Calculated properties

[HSE] Sr₂Fe(CN)₂ (#72): theoretical band gap = 1.46 eV
[HSE] Al₂SnO₄ (#40): theoretical band gap = 4.68 eV